C5 Hf1 Si2 W2 (P3m1), on the lattice of W2TiSi2C5 | DFT-PBEsol (remark: without LO-TO splitting) | highest phonon wavenumber at q = 0 (without LO–TO splitting) 881 cm^-1
CoAu3 (P4/mmm) | hybrid DFT (HSE06) (remark: not the ground state) | mean atomic volume 16 Å^3/atom
4Hb-TaS₂, -2.25% biaxial strain in the (11-20) plane, other dimensions held | r²SCAN+D3(BJ) | lowest zone-center optical phonon frequency (negative if imaginary) 23.59 cm^-1
Ir2 S4 Zn1 (Fd3̄m), on the lattice of ZnIr2Se4 | DFT (r2SCAN) | average nearest-neighbor distance 2.472 Å | S-site bond length averaged over the 4 nearest neighbours 2.488 Å
Al1 O4 Ta1 (I4₁md) | hybrid DFT (HSE06) | max. Γ phonon freq. (computed cell) 900.0 cm^-1
Mn5 Sn1 (Cmmm) | PET-OMat-S (machine-learned potential) (remark: without LO-TO splitting) | highest phonon wavenumber at q = 0 (without LO–TO splitting) 265 cm^-1
Ag4 Sn1 (C2/m) | DFT (r2SCAN) | Sn-site bond length averaged over the 12 nearest neighbours 2.975 Å
Se2 Te1 (R3̄m), +1.5% uniaxial strain along [1-100], other dimensions held | HSE06+D3 | theoretical VBM–CBM gap 0.4 eV